Computed values

a-InGaZnO (In:Ga:Zn = 1:2:1), O atom (bonded to 2 Ga and 2 Zn at 1.85 to 2.17 Å), non-defective cell, melt-quench realization 8 by LAK on r²SCAN geometries (remark: such values missed their lab check; a learned potential made the glass) → ¹⁷O C_Q -1.85 MHz
3C-SiC [F-43m, No. 216], Pd diffusing interstitially, path: the lowest for long-range travel, charge +1 by PBEsol (remark: not checked against measurements) → Em 1.46 eV, volume of migration, defined as +∂Em/∂p 0.0 Å3, minimum ∂Em/∂ε_biax over orientations, (001) plane, tensile strain positive -43 meV/%, highest slope of migration energy vs. tensile biaxial strain in the (001) plane among hop orientations 81 meV/%, (∂Em/∂ε)_min over orientations, uniaxial stress along [110], tension positive -90 meV/%, maximum strain derivative of the migration barrier over orientations, uniaxial stress along [110] (tensile strain positive) 74 meV/%
wurtzite GaN [P63mc], Cd on Ga's site next to F on N's site, charge 0, spin 1/2, about C1 symmetry, nucleus: N with 4 Ga at 1.95 to 1.96 Å, 1.96 Å from the atom with the most spin by DD-PBE0 on HSE06 geometries (remark: this charge is never the stable one) → isotropic hyperfine parameter A_iso of ¹⁴N 12.2 MHz, ¹⁴N anisotropic hyperfine constant b (A∥ = a + 2b) 1.46 MHz, ¹⁴N nuclear quadrupole coupling constant 0.17 MHz, atomic spin population (Voronoi partitioning) 0.030 electrons
ScF3(100) surface at a six-coordinate site, ligand transfer F* + Si(CH3)4 → CH3* + SiF(CH3)3, which hands CH3 to a top Sc atom (originally bonded to 6 F), A = 1.62 nm² per surface cell by HSE06-D3(BJ)//r²SCAN+rVV10 (remark: r2SCAN+rVV10 missed its lab check on barriers) → barrier height measured from the adsorbed state 1.99 eV, relative energy of the transition state, with the separated reactants as zero 1.11 eV, backward barrier from an intermediate 0.96 eV, overall activation barrier including product desorption (maximum energy increase from any state to a subsequent one) 2.19 eV
aqueous Si(OH)3-OSi(OSiH3)3 + HF2⁻ reaction (Si–O cleavage, SiO2 cluster model), 3 extra explicit H2O, [etchant] = 1 M, associative pathway by ωB97M-V/C-PCM//B3LYP-D4 (remark: this method missed its lab check) → Gibbs free energy of association of the separated reactants into the reactant complex at 25 °C 6.9 kJ/mol, ΔG‡(TS1) vs. separated reactants (Si–F formation + H transfer, 25 °C) 56.0 kJ/mol, ΔG for forming the first intermediate, an adduct, from the separate reactants at 25 °C 18.2 kJ/mol, Gibbs free energy of the second intermediate (adduct) relative to the separated reactants at 25 °C 32.5 kJ/mol, Gibbs free energy of TS3 (Si-O bond cleavage) relative to the separated reactants at 25 °C 34.8 kJ/mol, relative free energy of the product complex (PC) at 25 °C, with the sum of the isolated reactants set to zero 8.5 kJ/mol
adsorbed Mn monomer on Cu(100) stretched biaxially by 1.5% by transition-state theory on RPBE with r²SCAN+rVV10's prefactor (remark: not checked against measurements; the prefactor is assumed, and may be tenfold off) → site-exchange rate per path with a top-layer atom, 25 °C 440 s⁻¹, site-exchange rate per path with a top-layer atom, 100 °C 43000 s⁻¹, site-exchange rate per path with a top-layer atom, 250 °C 7.9e+06 s⁻¹, site-exchange rate per path with a top-layer atom, 400 °C 1.4e+08 s⁻¹
the gas-phase dissociation Si(GeH3)(NMe2)3 → Si(NMe2)3 + GeH3 by PBE0-D3(BJ)//ωB97X-D3(BJ) (remark: not checked against measurements) → bond cleavage energy at 0 K 3.13 eV
adsorbed Al(CH3CH(CH2)CH3)Cl2 on the Al-terminated (100) facet of NiAl by r²SCAN+rVV10//rev-vdW-DF2 (remark: the same calculation in rev-vdW-DF2 missed its lab check on binding energies) → harmonic Gibbs free energy of adsorption at 10 Pa and 200 °C -1.47 eV, harmonic Gibbs free energy of adsorption at 10 Pa and 300 °C -1.19 eV, harmonic Gibbs free energy of adsorption at 10 Pa and 400 °C -0.91 eV